surface step AlH3(N(CH3)3)* → H* + AlH2(N(CH3)3)* on I-precovered Mo(110) (5.3 I per nm²), slab area 1.12 × 10⁻¹⁴ cm² per cell / harmonic transition-state theory on RPBE//rev-vdW-DF2 (remark: it may split as it lands; may be too fast, as any rise to the separated fragments isn't counted) / log10 of the forward rate constant in s⁻¹ (200 °C): 10.9 / log10 of the forward rate constant in s⁻¹ (300 °C): 11.4 / log10 of the forward rate constant in s⁻¹ (400 °C): 11.7
the reaction CO* → C* + O* on Al/Co-terminated CoAl(110) precovered with 6.6 CO per nm², 0.91 nm² cell / harmonic transition-state theory on rev-vdW-DF2 (remark: this method missed its lab check on clean surfaces' barriers; the layer rearranges into a higher form than its reference, and a lower one may exist) / log10 of the forward rate constant in s⁻¹ (200 °C): -6.0 / log10 of the forward rate constant in s⁻¹ (300 °C): -2.9 / log10 of the forward rate constant in s⁻¹ (400 °C): -0.7 / log10 of the backward rate constant in s⁻¹ (300 °C, per site at unit coverages): -2.9